{"compound": "Mg3MnTe4", "space_group": "P-4m2", "method": "r²SCAN+rVV10", "electron mass (in the ab plane) [m_e]": 1.4, "electron mass (along c) [m_e]": 41}
{"compound": "SrBiF6", "space_group": "R-3m", "method": "r²SCAN+rVV10", "states at the Fermi level per eV per atom of its element (Sr 4d)": 0.018, "states at the Fermi level per eV per atom of its element (Bi 6s)": 0.37, "states at the Fermi level per eV per atom of its element (Bi 6p)": 0.003, "states at the Fermi level per eV per atom of its element (F 2p)": 0.13}